Simulation summary

Crystal; Case; Functional; Remark; Core-level C 1s binding energy (from the vacuum level of the adsorbate-free surface, calibrated to one measured line) [eV]
bare monoclinic ZrO2(-111); "C atom (in C2F3O2; bonded to 2 O and C) of reacted CF3COOH (split into C2F3O2 (on Zr) and H (on O)), coverage 0.75 per nm²"; HSE06 ΔSCF on r2SCAN+rVV10 geometries; "its lab check passed, but had no case like this; other products may be lower; less sure, as electrons probably drifted into a level that the hole pulls down"; 294.45